Computed values

compound; space group; system; theory; remark; result
Σ31 (651)[-111] symmetric tilt grain boundary in rock-salt TiN; -; -; PBEsol; not checked against measurements; GBE (grain boundary energy) 2.320 J m-2
decomposition of chemisorbed or physisorbed H₂O to surface-bound OH and H on Co/Si-terminated CoSi₂(110); -; -; harmonic transition-state theory on RPBE//rev-vdW-DF2; -; "log10 k_f(200 °C) in s⁻¹ 5.5; log10 k_f(300 °C) in s⁻¹ 6.6; log10 k_f(400 °C) in s⁻¹ 7.3; lg(k_rev/s⁻¹) at 300 °C, site-normalised, unit coverages 2.1; base-10 logarithm of the reactive sticking coefficient at 300 °C -7.0"
F atom loss from gas-phase AlF₃⁻ to give AlF₂⁻; -; -; ωB97M-V//ωB97X-D3(BJ); not checked against measurements; energy change on dissociation at 0 K 5.40 eV
alpha-GaN; -; substitutional Cd on the Ga site (Cd_Ga), charge -1, no free-carrier scattering, 1e20 defects/cm³, 300 K, relaxation-time approximation; PBEsol (partly with r²SCAN force constants) + T-matrix and Boltzmann transport; "the same calculation in r2SCAN missed its lab check on dopants that give free carriers; the defect's scattering is probably a little low"; "vibrational frequency below which modes carry 50% of the phonon heat flux 2.0 THz; MFP below which phonons contribute 50% of the lattice thermal conductivity 680 nm"
Si–O bond cleavage by aqueous OH⁻ in the low-k organosilicate cluster model Si(OSiH₃)(CH₃)₂-OSiH₃; -; 3 further explicit waters, etchant at 1 mol/L, associative path; LC-ωPBE-D3(BJ)/SMD//B3LYP-D4; this method missed its lab check; "G(reactant complex) − G(separated reactants) at 25 °C 37.6 kJ/mol; Gibbs free energy change at 25 °C from the separated reactants to transition state 1 (Si-O bond-forming step) 72.9 kJ/mol; free energy ΔG of the reaction intermediate referenced to infinitely separated reactants (adduct, 25 °C) 53.1 kJ/mol; Gibbs energy at 25 °C of the second transition state, where the silicon–oxygen bond breaks, referenced to infinitely separated reactants 65.6 kJ/mol; Gibbs free energy of the product complex relative to the separated reactants at 25 °C 7.7 kJ/mol"
gaseous InMe2(NMe3)⁻; -; singlet, anion of: dimethyl(trimethylamine)indium; ωB97X-D3(BJ); -; zero-point energy 5.167 eV
N DB with two Si back bonds near the Si₃N₄/Al₀.₂₅Ga₀.₇₅N interfaces on the polar faces; -; 3.3 Å into the amorphous Si3N4 from interface 1, the metal face, (0001), of Al0.25Ga0.75N against Si3N4, total charge 0, reaction: N-H + H′2 → N-H′ + HH′; HSE06; "one path at one site in one model; not checked against measurements"; "E(initial) w.r.t. isolated passivated site (q = 0) + gas-phase H₂ 0.51 eV; saddle-point energy measured from the neutral passivated site and a gas-phase H₂ molecule at infinite separation 2.32 eV; relative energy of the final state (zero = neutral passivated site alone + H₂ gas) 0.51 eV"
gas-phase SiHCl₃···AlI₃ adduct formed prior to ligand exchange to SiCl₃I and AlHI₂; -; singlet; ωB97X-D3(BJ); -; "interatomic distance R(Si-H) for the bond cleaved during the reaction 1.46 Å; MBO(Si–H) for the bond broken during the reaction 0.93; interatomic distance R(Al-I) for the bond cleaved during the reaction 2.46 Å; MBO(Al–I) for the bond broken during the reaction 1.18; r(Si–I) for the bond made in the reaction 3.85 Å; Si-I MBO (bond formed on reaction) 0.04"
reaction Ru(dmbd)* → Ru(CH3C(CH)C(CH2)CH3)* + H* on Ru(10-11); -; dmbd: 2,3-dimethylbutadiene; r²SCAN+rVV10//rev-vdW-DF2; this method puts whole depositions too far uphill; reaction energy E_rxn, non-interacting separate adsorbates -0.45 eV
amorphous oxide of In and Zn in the atomic ratio 1:5; -; "O atom (bonded to 4 Zn; 3.94 Å from the defect) at an O vacancy (charge +2; the missing O was bonded to 4 Zn; nearest metals Zn at 1.7 Å, Zn at 2.1 Å, Zn at 2.9 Å, Zn at 2.9 Å and Zn at 3.0 Å)"; r²SCAN; "not checked against measurements; a learned potential made the glass; without the cell's charged background, about 0.2 eV higher per unit of positive charge; with the core hole its sign may differ"; "O 1s BE shift (initial state only) vs. mean O BE of the defect-free film -0.19 eV; O 1s binding energy shift in the initial-state approximation, relative to the same atom without the defect 0.13 eV"
ligand-exchange pathway from BCl₃ + SiH₂I₂ to BCl₂I + SiH₂ClI in the gas phase; -; -; r²SCAN-D4//ωB97X-D3(BJ); not checked against measurements; ΔH_r(T = 298 K) 14.4 kJ/mol
low-density a-InGaZnO₄ (ρ = 5.53 g/cm³); -; "O atom (bonded to 2 Ga and 1 Zn; 2.88 Å from the defect) at an O vacancy holding one H (charge +1; as H on metal; the missing O was bonded to 1 Ga and 2 Zn; nearest metals Zn at 2.1 Å, Ga at 2.2 Å, Zn at 2.5 Å, Zn at 3.3 Å and Ga at 3.8 Å)"; HSE06 on r²SCAN geometries; "such values missed their lab check; a learned potential made the glass; includes a lasting rearrangement of the glass"; ¹⁷O quadrupolar coupling constant C_Q 5.49 MHz
Ga-O bond breaking by aqueous HF/H₃O⁺ etchant in the Ga(OH)₂(H₂O)-OSi(OH)₃ cluster model of Ga silicate; -; 3 further explicit waters, etchant at 1 mol/L, its parts already together, a path on which the metal first binds the new group; r²SCAN-D4/SMD//B3LYP-D4; "this method missed its lab check; the metal has fewer neighbors than in many solids, so may react far more easily than its film; the metal may hold too few waters; ωB97M-V's barriers on metals are below measured ones; forms with a further bridge, which can be much lower, were left out"; "Gibbs free energy barrier at 25 °C (largest rise from the reactants or any preceding minimum) 37.3 kJ/mol; log10 of the pseudo-first-order Eyring rate constant per bond in s⁻¹ at 25 °C and 1 mol/L preassociated etchant 6.3"
MoP; P-6m2; freestanding 1.11-nm-thick (0001)-oriented thin film, 7 atomic layers, both faces Mo-terminated, with 5.5 F atoms/nm² adsorbed in an ordered layer on the top face, 300 K, current along [11-20]; PBEsol + non-self-consistent spin-orbit coupling on rescaled r²SCAN geometries; "not checked against measurements; functionals differ widely on its moments"; "ballistic Landauer conductance per width 8.15 G₀/nm; Sharvin conductance per unit area 0.571 ×10¹⁵ S/m²; area-normalized ballistic conductance relative to bulk 0.910; CRTA conductivity divided by the bulk value at identical τ 0.369; fraction of the adsorbate-free film's ballistic conductance along the same lattice direction 0.848"
amorphous Si₂N₂O functionalized with NH₂ at 1.7/nm², OH at 3.4/nm² and NH at 3.4/nm²; -; reaction Ge2H6 → Ge2H5* + H* (with the H going to the surface's N or O, opening one of the surface's Si-N bonds), 1.18 nm² cell; r²SCAN+rVV10; "not checked against measurements; its edge-sharing tetrahedra may be unusually reactive; one patch of a glass that a learned potential made; the slab has a lower form"; reaction energy before product desorption, relative to the separated reactants -0.05 eV
amorphous 5:1:3 indium-gallium-zinc oxide; -; "O atom (bonded to 3 In; 3.99 Å from the defect) at an O vacancy holding two H (charge +2; as one H on metal and a hydroxyl; the missing O was bonded to 3 In and 1 Zn; nearest metals In at 2.0 Å, In at 2.5 Å, In at 2.6 Å, Zn at 2.6 Å and In at 3.6 Å)"; LAK on r²SCAN geometries; "such values missed their lab check; a learned potential made the glass"; ¹⁷O quadrupolar coupling constant C_Q 3.43 MHz
gas-phase ion-pair formation e⁻ + SiF2(OiPr) → SiF(OiPr)⁺ + F⁻ + e⁻; -; -; B2GP-PLYP-D3(BJ)//ωB97X-D3(BJ); not checked against measurements; thermodynamic threshold energy at 0 K 10.25 eV
a 4-layer stack of H-MoTe2 in AbA BaB AcA CaC stacking; -; sites lettered from the bottom, anions in capitals; r²SCAN+rVV10; not checked against measurements; "interlayer binding energy per interface 22.33 meV/Å^2; out-of-plane potential difference (top minus bottom, in vacuum) -52.4 mV; 2D sheet polarization normal to the plane (positive toward the top) -0.464 pC/m"
Mo(110)-(2×1)-O (θ = 1/2, 3-fold hollow sites); -; C atom (bonded to 3 H and C) of intact adsorbed BuNH2, coverage 0.89 per nm²; RPBE ΔSCF on r²SCAN+rVV10 geometries; "its lab check passed, but had no case like this; the hole is probably overscreened in this small cell"; binding energy E_b of the carbon 1s level with respect to the Fermi energy after calibration to one experimental line 284.83 eV
gas-phase reaction WCl4(OiPr)2 → WCl3(OiPr)2 + Cl; -; -; ωB97M(2)//PBE0-D3(BJ); the functionals disagree widely; enthalpy of bond dissociation at 298 K 260.9 kJ/mol
free-standing 2H-WSe₂ monolayer with Ni at the W site; -; -; rev-vdW-DF2; such values missed their lab check; "(1+/0) donor level above the valence band 0.05 eV; (1+/0) donor level below the conduction band 1.54 eV; position of the +1/0 defect transition level relative to E_vac -5.26 eV; (0/1-) acceptor level above the valence band 0.99 eV; (0/1-) acceptor level below the conduction band 0.61 eV; position of the 0/-1 defect transition level relative to E_vac -4.32 eV"
CH₃CHCH* → CH₃CCH* + H* on Co(0001); -; -; harmonic transition-state theory on rev-vdW-DF2; this method missed its lab check on barriers; "log10 k_f(200 °C) in s⁻¹ 11.1; log10 k_f(300 °C) in s⁻¹ 11.4; log10 k_f(400 °C) in s⁻¹ 11.5; lg(k_rev/s⁻¹) at 300 °C, site-normalised, unit coverages 4.2"
gas-phase dissociative ionization e⁻ + CuCp(SMe2) → CuCp⁺ + Me2S + 2 e⁻; -; -; r²SCAN-D4//ωB97X-D3(BJ); not checked against measurements; thermodynamic threshold energy at 0 K 9.31 eV
HfZrO₄; Pc; vacancy–C complex (V_O–C_O), polar orthorhombic phase, Hf and Zr in alternate (001) planes, charge +3, spin 1/2, on the O site with 1 Hf and 2 Zr at a mean 2.11 Å and the O site with 2 Hf and 1 Zr at a mean 2.11 Å, about C1 symmetry, nucleus: C with 1 O at 1.40 Å, 2 Hf at 2.19 to 2.42 Å and 1 Zr at 2.27 Å, part of the defect and with the most spin; HSE06; -; "A_iso(¹³C) 60.3 MHz; axial component b of the carbon-13 hyperfine tensor (A∥ = a + 2b) 63.4 MHz; spin density integrated over the atom's Voronoi cell 0.658 electrons; net s-electron spin within the atom's projector augmented-wave sphere 0.020 electrons; N_p↑ − N_p↓ in the atom's PAW sphere 0.346 electrons"